First-principles data

According to rev-vdW-DF2//r²SCAN+rVV10, the etch reaction ZrF4(s) + 3 Hacnac(g) → ZrF(acnac)3(g) + 3 HF(g) (acnac = 4-iminopent-2-en-2-olate) of solid ZrF<sub>4</sub> (C2/c) (remark: only r2SCAN+rVV10 has a lab check's verdict) has an overall reaction energy per atom removed of 2.55 eV.
According to LAK on r²SCAN geometries, a Zn atom (neighbours O at 1.89, 1.96 and 2.09 Å; H at 1.69 Å; nearest metal Zn at 2.71 Å; 1.69 Å from the defect) at an O vacancy holding one H (charge 0; as H on metal; the missing O was bonded to 1 Ga and 2 Zn; nearest metals Ga at 1.8 Å, Zn at 1.9 Å, Zn at 1.9 Å, Zn at 3.2 Å and Zn at 3.3 Å) in amorphous Ga-Zn mixed oxide with a molar Ga-to-Zn ratio of 1:5 (remark: not checked against measurements; a learned potential made the glass; it may ionize in a larger cell; the isotropic part lacks core polarization; this form is never the stable one in HSE06) has an isotropic ⁶⁷Zn hyperfine coupling of 7.5 MHz, a principal ⁶⁷Zn hyperfine value (smallest in size) of 4.3 MHz, a principal ⁶⁷Zn hyperfine value (middle in size) of 6.6 MHz and a principal ⁶⁷Zn hyperfine value (largest in size) of 11.7 MHz.
At the ωB97M-V/SMD//B3LYP-D4 level, the first intermediate in the aqueous cleavage of the Si-H bond of SiH(GeH3)2-H (a cluster model of SiGe) by water (helped by NH3) (3 further explicit waters, etchant at 1 mol/L, associative path; at this point: adduct) shows a Si-H Wiberg bond order (bond to the leaving group) of 0.90, an intrinsic atomic orbital charge on the central Si of 0.65 e, an intrinsic atomic orbital charge on the leaving H of -0.17 e and a Si-O Wiberg bond order (new bond) of 0.44.
According to PBE0-D3(BJ)/SMD//B3LYP-D4, the aqueous oxidation of the Si-Ge bond of SiH(GeH3)(OH)-GeH3 (a cluster model of SiGe) by peracetic acid with HF (3 further explicit waters, etchant at 1 mol/L, its parts already together, multistep oxidation) (remark: this method missed its lab check) has a Gibbs energy of the reactant complex relative to the separated reactants (25 °C) of 14.0 kJ/mol, a Gibbs energy of the first transition state relative to the separated reactants (Si-O forms and H transfer, 25 °C) of 69.6 kJ/mol, a Gibbs energy of the intermediate relative to the separated reactants (adduct, 25 °C) of 63.0 kJ/mol, a Gibbs energy of the second transition state relative to the separated reactants (Ge-O forms, Si-Ge breaks, O-O breaks and 2 H transfers, 25 °C) of 68.1 kJ/mol and a Gibbs energy of the product complex relative to the separated reactants (25 °C) of -425.5 kJ/mol.